DFT results

With PBEsol, we obtain for the (100) surface of FeRhCo2 [I-4m2] (5.4 Å film) a γ_surf of 2.75 J m-2.

Calculations on a (110)-oriented surface of tetragonal FePtSb₂Ti₂ [I4̄2d, no. 122] (6.4 Å film) with HSE06 yield a γ_surf of 1.72 J m-2.

Calculations on a (110)-oriented surface of tetragonal Al₅Rh₄Ru [P4/mmm, no. 123] (8.4 Å film) with BEEF-vdW (remark: doubtful: it includes the strain energy of another functional's geometry) yield a γ_surf of 2.10 J m-2.

Calculations on the (100) surface of Mg2YAu2 [I4/mmm] (8.1 Å film) with r2SCAN+SOC (remark: doubtful: it includes the strain energy of another functional's geometry) yield a γ_surf of 1.03 J m-2.

Calculations on the (11-20) surface of HfTiNbN3 [P3m1] (9.3 Å film) with r²SCAN yield a γ_surf of 2.54 J m-2.

With mBEEF, we obtain for the (100) surface of Ni2CuAl [I4/mmm] (5.6 Å film) (remark: doubtful: it includes the strain energy of another functional's geometry) a γ_surf of 2.09 J m-2.

With PBEsol, we obtain for a (110)-oriented surface of cubic BiNa₂Rb [Fm3̄m, no. 225] (14.1 Å film) a γ_surf of 0.33 J m-2.

Calculations on a (101̄0)-oriented surface of rhombohedral AgAu₂RhSc₄ [R3̄m, no. 166] (6.8 Å film) with HSE06 (remark: doubtful: it includes the strain energy of another functional's geometry) yield a γ_surf of 1.38 J m-2.